First-principles data

Formula & Space group & Case & Method & Remark & Result \\
\hline
HfZrO4 & Pc & vacancy of O next to interstitial H, on the O site with 2 Hf + 2 Zr neighbours at a mean 2.19 Å, net spin 0 μB at charge -1 and 1 μB at charge -2, in a metastable form at charge -2 & DD-r2SCAN + one-dimensional multiphonon theory with HSE06 coupling & from an extrapolated curve; such values missed their lab check badly, and real capture can be far faster & direct non-radiative multiphonon capture cross-section for electrons at 300 K, defect initially in charge state -1 4.9e-16 cm² \\
Al1 N1 & - & hafnium substituting for aluminum neighboring a vacant nitrogen site, total magnetic moment 2 μB for q = 0 and 1 μB for q = -1 & DD-r2SCAN + one-dimensional multiphonon theory with HSE06 coupling & from an extrapolated curve; such values missed their lab check badly, and real capture can be far faster & direct non-radiative multiphonon capture cross-section for electrons at 300 K, defect initially in charge state 0 1.8e-20 cm² \\
cubic Sc2O3 & Ia-3 & vacancy of Sc, on the Sc site with 6 O neighbours at a mean 2.12 Å, net spin 1 μB at charge +2 and 0 μB at charge +1 & HSE06 + one-dimensional multiphonon theory & the same atoms are lower as another defect; the spin is unsure; may be a broken-symmetry spin state; such values missed their lab check badly, and real capture can be far faster & hole capture cross-section σ$_p$ at 300 K via direct multiphonon emission, defect charge q = +1 before capture 3.9e-18 cm²; hole capture cross-section σ$_p$ at 150 K via direct multiphonon emission, defect charge q = +1 before capture 6.1e-19 cm²; hole capture cross-section σ$_p$ at 450 K via direct multiphonon emission, defect charge q = +1 before capture 9.7e-18 cm²; hole trapping coefficient at 300 K via direct multiphonon emission, trap charge state +1 prior to capture 1.8e-11 cm³/s; thermal activation energy of σ$_p$ near 300 K, hole capture by the defect in charge state +1 0.06 eV \\
monoclinic Ga$_2$O$_3$ & - & potassium substituting for gallium, 6-fold O-coordinated Ga site, mean distance 2.00 Å, total magnetic moment 1 μB for q = -1 and 0 μB for q = -2 & HISS + one-dimensional multiphonon theory with HSE06 coupling & one charge is never the lowest (negative U); such values missed their lab check badly, and real capture can be far faster & direct non-radiative multiphonon capture cross-section for electrons at 300 K, defect initially in charge state -1 5.7e-24 cm² \\